| Compound | Symmetry | Method | Remark | E_f [eV per atom] |
|---|---|---|---|---|
| CaAu4ZnIn | No. 119 | GAM | - | -0.24 |
| BaLu3 | No. 123 | LAK | doubtful: it includes the strain energy of another functional's geometry | 0.26 |
| Au4Al3 | No. 139 | HSE06 | - | -0.38 |
| GaPS2TeSe | No. 1 | SCAN | doubtful: it includes the strain energy of another functional's geometry | -0.33 |